Simulation summary

r2SCAN gives Pb4SnS3Se2 (I4/mmm) (at 1 GPa) a mean atomic volume of 27.0 Å3/atom.